Within harmonic transition-state theory on rev-vdW-DF2, the reaction NH3* + O* → NH2* + OH* on Rh(211) (remark: this method missed its lab check on barriers) is found to have a log10 of the reverse rate constant in s⁻¹ at 300 °C, per site at unit coverages of 2.9.